First-principles data

low-density amorphous structure of InGaZnO4 at 5.24 grams per cubic centimetre, O atom (bonded to 2 Ga and 1 Zn; to 1 In, 2 Ga and 1 Zn without the defect; 3.40 Å from the defect) at an O vacancy (charge +2; the missing O was bonded to 1 In and 2 Ga; nearest metals Ga at 1.9 Å, Ga at 2.0 Å, In at 2.6 Å, In at 3.0 Å and Zn at 3.5 Å) | HSE06 on r2SCAN geometries (remark: such values missed their lab check; a learned potential made the glass) | quadrupole coupling C_Q of ¹⁷O 5.01 MHz